Simulation summary

Compound	Symmetry	Functional	Remark	Energy relative to the composition-weighted average of Hf2Cu2GeSiSb2 and Hf2Cu2GeSiBi2 in their P-4m2 forms [meV atom⁻¹]
Hf2Cu2GeSiBiSb	I2_12_12_1	r2SCAN+SOC	doubtful: it includes the strain energy of another functional's geometry	4.548